DFT results

At the RPBE level, Cd3In (space group Pm-3m) (remark: not checked against measurements; the lattice has imaginary phonons at 295 K in one or more functionals) shows a ballistic conductance per area (across the (001) plane) of 0.786 ×10¹⁵ S/m², a ballistic conductance per area (across the (110) plane) of 0.782 ×10¹⁵ S/m², a ballistic conductance per area (across the (111) plane) of 0.781 ×10¹⁵ S/m² and a ballistic conductance per area (mean over all planes) of 0.782 ×10¹⁵ S/m². According to r2SCAN, RhBi3 (space group No. 62) (crystal structure from r2SCAN, cell edges b, a, c in order of increasing length) (remark: without dispersion, so weakly bound layers or chains may lie too far apart) has a ballistic conductance per area (across the (001) plane) of 0.287 ×10¹⁵ S/m², a ballistic conductance per area (across the (100) plane) of 0.258 ×10¹⁵ S/m², a ballistic conductance per area (across the (010) plane) of 0.424 ×10¹⁵ S/m², a ballistic conductance per area (across the (110) plane) of 0.402 ×10¹⁵ S/m², a ballistic conductance per area (across the (101) plane) of 0.280 ×10¹⁵ S/m² and a ballistic conductance per area (across the (011) plane) of 0.408 ×10¹⁵ S/m². At the r2SCAN level, LuRhIn (space group No. 62) (crystal structure from r2SCAN, cell edges b, a, c in order of increasing length) shows a ballistic conductance per area (across the (001) plane) of 0.262 ×10¹⁵ S/m², a ballistic conductance per area (across the (100) plane) of 0.407 ×10¹⁵ S/m², a ballistic conductance per area (across the (010) plane) of 0.557 ×10¹⁵ S/m², a ballistic conductance per area (across the (110) plane) of 0.535 ×10¹⁵ S/m², a ballistic conductance per area (across the (101) plane) of 0.360 ×10¹⁵ S/m² and a ballistic conductance per area (across the (011) plane) of 0.514 ×10¹⁵ S/m². At the PBEsol level, ScRh3 (space group No. 221) (remark: not checked against measurements) shows a ballistic conductance per area (across the (001) plane) of 1.08 ×10¹⁵ S/m², a ballistic conductance per area (across the (110) plane) of 1.04 ×10¹⁵ S/m², a ballistic conductance per area (across the (111) plane) of 1.04 ×10¹⁵ S/m² and a ballistic conductance per area (mean over all planes) of 1.06 ×10¹⁵ S/m². According to HSE06, LiB (space group P63/mmc) (remark: not checked against measurements; the lattice has imaginary phonons at 295 K in one or more functionals) has a ballistic conductance per area (across the (0001) plane) of 0.726 ×10¹⁵ S/m², a ballistic conductance per area (across the (10-10) plane) of 0.201 ×10¹⁵ S/m², a ballistic conductance per area (across the (11-20) plane) of 0.205 ×10¹⁵ S/m², a ballistic conductance per area (across the (10-11) plane) of 0.549 ×10¹⁵ S/m² and a ballistic conductance per area (mean over all planes) of 0.411 ×10¹⁵ S/m². According to PBEsol, rocksalt NiH (r²SCAN geometry) has a ballistic conductance per area (across the (001) plane) of 1.10 ×10¹⁵ S/m², a ballistic conductance per area (across the (110) plane) of 1.08 ×10¹⁵ S/m² and a ballistic conductance per area (across the (111) plane) of 1.03 ×10¹⁵ S/m². According to PBEsol, La4RuCd (space group No. 216) (r²SCAN geometry) has a ballistic conductance per area (across the (001) plane) of 0.177 ×10¹⁵ S/m², a ballistic conductance per area (across the (110) plane) of 0.178 ×10¹⁵ S/m² and a ballistic conductance per area (across the (111) plane) of 0.178 ×10¹⁵ S/m². At the PBEsol level, La2Zn5Pb (space group No. 63) (relaxed using the r2SCAN functional, a the shortest axis and b the longest) shows a ballistic conductance per area (across the (001) plane) of 0.272 ×10¹⁵ S/m², a ballistic conductance per area (across the (100) plane) of 0.348 ×10¹⁵ S/m², a ballistic conductance per area (across the (010) plane) of 0.221 ×10¹⁵ S/m², a ballistic conductance per area (across the (110) plane) of 0.343 ×10¹⁵ S/m², a ballistic conductance per area (across the (101) plane) of 0.336 ×10¹⁵ S/m² and a ballistic conductance per area (across the (011) plane) of 0.264 ×10¹⁵ S/m². At the HSE06 level, L1₂-ordered Pt3Ag (remark: not checked against measurements) shows a ballistic conductance per area (across the (001) plane) of 1.03 ×10¹⁵ S/m², a ballistic conductance per area (across the (110) plane) of 1.03 ×10¹⁵ S/m², a ballistic conductance per area (across the (111) plane) of 1.01 ×10¹⁵ S/m² and a ballistic conductance per area (mean over all planes) of 1.04 ×10¹⁵ S/m². At the LAK level, YPtAl (space group No. 62) (crystal structure from r2SCAN, cell edges b, a, c in order of increasing length) shows a ballistic conductance per area (across the (111) plane) of 0.416 ×10¹⁵ S/m². At the r²SCAN with spin–orbit coupling level, Heusler Ni2CuSb (r²SCAN geometry) (remark: the lattice has imaginary phonons at 295 K in one or more functionals) shows a ballistic conductance per area (across the (001) plane) of 0.998 ×10¹⁵ S/m², a ballistic conductance per area (across the (110) plane) of 0.971 ×10¹⁵ S/m² and a ballistic conductance per area (across the (111) plane) of 0.984 ×10¹⁵ S/m². According to PBEsol, LuCu5 (space group F-43m) (r2SCAN structure) has a ballistic conductance per area (across the (001) plane) of 0.501 ×10¹⁵ S/m², a ballistic conductance per area (across the (110) plane) of 0.526 ×10¹⁵ S/m² and a ballistic conductance per area (across the (111) plane) of 0.518 ×10¹⁵ S/m². According to HSE06, TiPtSi (space group No. 62) (crystal structure from r2SCAN, cell edges b, a, c in order of increasing length) has a ballistic conductance per area (across the (111) plane) of 0.0590 ×10¹⁵ S/m². At the HSE06 level, HfMoGe (space group No. 62) (crystal structure from r2SCAN, cell edges b, a, c in order of increasing length) shows a ballistic conductance per area (across the (001) plane) of 0.321 ×10¹⁵ S/m², a ballistic conductance per area (across the (100) plane) of 0.303 ×10¹⁵ S/m², a ballistic conductance per area (across the (010) plane) of 0.264 ×10¹⁵ S/m², a ballistic conductance per area (across the (110) plane) of 0.278 ×10¹⁵ S/m², a ballistic conductance per area (across the (101) plane) of 0.305 ×10¹⁵ S/m² and a ballistic conductance per area (across the (011) plane) of 0.271 ×10¹⁵ S/m². According to HSE06, YRhB4 (space group Pbam) (r2SCAN structure, axes c < a < b) has a ballistic conductance per area (across the (111) plane) of 0.235 ×10¹⁵ S/m². At the r2SCAN level, HfCuGa (space group P63/mmc) (r2SCAN structure) (remark: the lattice has imaginary phonons at 295 K in one or more functionals) shows a ballistic conductance per area (across the (0001) plane) of 0.723 ×10¹⁵ S/m², a ballistic conductance per area (across the (10-10) plane) of 0.647 ×10¹⁵ S/m², a ballistic conductance per area (across the (11-20) plane) of 0.669 ×10¹⁵ S/m² and a ballistic conductance per area (across the (10-11) plane) of 0.718 ×10¹⁵ S/m². At the r²SCAN with spin–orbit coupling level, CaRhIn4 (space group Pmma) (r2SCAN structure, axes b < c < a) shows a ballistic conductance per area (across the (111) plane) of 0.289 ×10¹⁵ S/m². At the HSE06 level, Y2ReC2 (space group No. 62) (crystal structure from r2SCAN, cell edges b, a, c in order of increasing length) shows a ballistic conductance per area (across the (001) plane) of 0.195 ×10¹⁵ S/m², a ballistic conductance per area (across the (100) plane) of 0.331 ×10¹⁵ S/m², a ballistic conductance per area (across the (010) plane) of 0.251 ×10¹⁵ S/m², a ballistic conductance per area (across the (110) plane) of 0.313 ×10¹⁵ S/m², a ballistic conductance per area (across the (101) plane) of 0.291 ×10¹⁵ S/m² and a ballistic conductance per area (across the (011) plane) of 0.266 ×10¹⁵ S/m². At the r²SCAN with spin–orbit coupling level, YNi2Si2 (space group No. 139) (remark: not checked against measurements) shows a ballistic conductance per area (across the (001) plane) of 0.780 ×10¹⁵ S/m², a ballistic conductance per area (across the (100) plane) of 0.667 ×10¹⁵ S/m², a ballistic conductance per area (across the (110) plane) of 0.639 ×10¹⁵ S/m², a ballistic conductance per area (across the (101) plane) of 0.710 ×10¹⁵ S/m², a ballistic conductance per area (across the (111) plane) of 0.667 ×10¹⁵ S/m² and a ballistic conductance per area (mean over all planes) of 0.721 ×10¹⁵ S/m². According to HSE06, Ag5Pb2O6 (space group No. 162) (r²SCAN geometry) has a ballistic conductance per area (across the (0001) plane) of 0.121 ×10¹⁵ S/m², a ballistic conductance per area (across the (10-10) plane) of 0.170 ×10¹⁵ S/m², a ballistic conductance per area (across the (11-20) plane) of 0.170 ×10¹⁵ S/m² and a ballistic conductance per area (across the (10-11) plane) of 0.145 ×10¹⁵ S/m². At the TASK level, body-centered cubic Li (remark: not checked against measurements) shows a ballistic conductance per area (across the (001) plane) of 0.776 ×10¹⁵ S/m², a ballistic conductance per area (across the (110) plane) of 0.771 ×10¹⁵ S/m², a ballistic conductance per area (across the (111) plane) of 0.792 ×10¹⁵ S/m² and a ballistic conductance per area (mean over all planes) of 0.777 ×10¹⁵ S/m². At the PBEsol level, fluorite-type PtAl2 (space group No. 225) (r²SCAN geometry) shows a ballistic conductance per area (across the (001) plane) of 0.926 ×10¹⁵ S/m², a ballistic conductance per area (across the (110) plane) of 0.896 ×10¹⁵ S/m² and a ballistic conductance per area (across the (111) plane) of 0.928 ×10¹⁵ S/m². According to HSE06, ZrAu3 (space group No. 59) (relaxed using the r2SCAN functional, a the shortest axis and b the longest) has a ballistic conductance per area (across the (111) plane) of 0.503 ×10¹⁵ S/m². At the PBEsol level, LiPt3B (space group No. 189) (r²SCAN geometry) shows a ballistic conductance per area (across the (0001) plane) of 0.922 ×10¹⁵ S/m², a ballistic conductance per area (across the (10-10) plane) of 0.349 ×10¹⁵ S/m², a ballistic conductance per area (across the (11-20) plane) of 0.338 ×10¹⁵ S/m² and a ballistic conductance per area (across the (10-11) plane) of 0.873 ×10¹⁵ S/m².